First-principles data

compound & symmetry & system & method & theoretical band gap [eV] \\
\hline
Zn3Se2Te & Imm2 & +3% biaxial strain in the (001) plane & HSE06 & 2.03 \\
Si3Te4 & R-3m & - & optB86b-vdW & 0.00 \\
trigonal Ca2 Cl2 S1 & P$\bar{3}$m1 & - & CAM-B3LYP & 7.79 \\
tetragonal As2 Si2 Ta1 Ti1 & P4mm & using the TaVSi$_2$As$_2$ cell parameters & HSE06 & 0.00 \\